At the r²SCAN level, Sr2Rh4InAs3 (C222) shows an electronic DOS in a window of about ±0.4 eV centered on the Fermi energy of 0.568 states/eV per atom.